Calculated properties

| Formula | Space group | System | Method | Mean transverse strain [%] |
|---|---|---|---|---|
| hexagonal lanthana | P3̄m1 | -2.4% axial strain in the [0001] direction | GGA-PBEsol | 0.624 |
| AlB2-type yttrium diboride | P6/mmm | -1% axial strain in the [112̄0] direction | GGA-PBEsol | 0.150 |
| TiSiC2 | P3m1 | +2% uniaxial strain along [0001] | GGA-PBEsol | -0.559 |
| magnesium germanium nitride | R3̄m | +0.8% axial strain in the [0001] direction | GGA-PBEsol | -0.071 |
| tetragonal magnesium fluoride | - | -1% axial strain in the [001] direction | GGA-PBEsol | 0.281 |
| calcite (calcium carbonate) | - | -1.5% axial strain in the [0001] direction | GGA-PBEsol | 0.408 |
| 2H-zinc sulphide | - | +1% axial strain in the [0001] direction | GGA-PBEsol | -0.238 |
| hcp elemental silver | - | +3% axial strain in the [11̄00] direction | GGA-PBEsol | -1.052 |
| anti-La2O3-type Mg₃Sb₂ | - | -1% axial strain in the [112̄0] direction | r²SCAN | 0.334 |
| intermetallic Au₅Sn | R32 | +2.4% axial strain in the [0001] direction | GGA-PBEsol | -0.778 |
| θ-tantalum mononitride | P6̄m2 | +0.75% axial strain in the [11̄00] direction | GGA-PBEsol | -0.158 |
| ordered Ge₀.₂₅Si₀.₇₅ | P3m1 | -1.5% axial strain in the [0001] direction | r²SCAN | 0.204 |
| BeZnS2 | P-4m2 | -3.6% uniaxial strain along [001] | GGA-PBEsol | 1.326 |
| ordered AlP₀.₅Sb₀.₅ | P4̄m2 | +1.2% axial strain in the [110] direction | GGA-PBEsol | -0.399 |
| InGaN2 | R3m | +3.6% uniaxial strain along [0001] | GGA-PBEsol | -0.778 |
| AlB2-type TiB2 | P6/mmm | +2.4% uniaxial strain along [1-100] | GGA-PBEsol | -0.315 |